DFT results

Q: What does r2SCAN ΔSCF on r2SCAN+rVV10 geometries give for a Sb atom (in C10H28GeO2SbSi2; bonded to 2 Si and Ge) of the adsorbed product of the step O-Ge(OEt)3* + Sb(SiMe3)3 → O-Ge(OEt)2(Sb(SiMe3)2)* + SiMe3(OEt) (earlier: Ge(OEt)4 binds at O-H and loses OEt as EtOH) on (101)-oriented α-cristobalite SiO2 with a single-silanol surface concentration of 4.9 × 10¹⁴ cm⁻² (coverage 0.61 per nm²) (remark: its lab check passed, but had no case like this; its calibration, in a metal, may not carry over; the product may have lower forms; less sure, as electrons probably drifted into a level that the hole pulls down)?
A: The Sb 3d5/2 core-level binding energy (CLBE, from the surface's pre-adsorption vacuum level, aligned to one measured peak) is 534.00 eV.